Formula, Space group, Theory, Total magnetic moment per atom [μ_B/atom]
α-quartz GeO2, -, HSE06, 0.00
Ca3Mo2O7, Cc, r2SCAN+U+rVV10, 0.00
orthoenstatite-type MgGeO3, -, HSE06, 0.00
Cu3Sc3Te8, R-3m, r²SCAN, 0.00